spinel MgGa2O4: calculated and measured properties

Density: experiment: 5.317 g/cm³ (spinel, single crystal, X-ray density); 5.33 g/cm³ (inverse spinel); 5.298 g/cm³ (spinel, X-ray density) | calculated: DFT (PBEsol) 5.169 g/cm³; DFT-LDA 5.319 g/cm³; HSE06 hybrid DFT 5.22 g/cm³; r2SCAN meta-GGA 5.22 g/cm³; r2SCAN+rVV10 5.24 g/cm³; DFT (PBE) 5.002 g/cm³
C44: experiment: 129.9 GPa (spinel, single crystal, 295 K, resonant ultrasound spectroscopy); 130 GPa (spinel, single crystal, 295 K, resonant ultrasound spectroscopy) | calculated: r2SCAN meta-GGA 119.7 GPa; HSE06 hybrid DFT 122.8 GPa; SG4 111.5 GPa; DFT (PBEsol) 112.2 GPa; SevenNet-l3i5 (machine-learned potential) 100.4 GPa
C11: experiment: 280.18 GPa (spinel, single crystal, 295 K, resonant ultrasound spectroscopy); 280.2 GPa (spinel, single crystal, 295 K, resonant ultrasound spectroscopy) | calculated: SG4 235.3 GPa; SevenNet-l3i5 (machine-learned potential) 216.2 GPa; HSE06 hybrid DFT 255.9 GPa; r2SCAN meta-GGA 253 GPa; DFT (PBEsol) 236.4 GPa